Calculated properties

GGA-PBE run on θ-Al2O3, +4.5% (001) biaxial strain, out-of-plane dimension fixed (remark: doubtful) finished: energy difference ΔE with respect to the unstrained lattice = 49.15 meV per atom